DFT results

r2SCAN+rVV10 gives Sc<sub>2</sub>CrSbO<sub>8</sub> (#65) a largest local spin magnetic moment μ<sub>spin</sub> of 1.051 Bohr magnetons.

DFT-PBEsol predicts that W substituting for Hf in HfO2 (P42/nmc) (1 in 16) (remark: doubtful: two programs disagree under PBEsol) has a largest local spin magnetic moment μ<sub>spin</sub> of 1.069 Bohr magnetons.